Calculations on MgHg₃S₃Se(112̄0) surface (R3m) (film 4.2 angstroms in thickness) with r²SCAN yield a computed min. direct gap of 1.906 eV.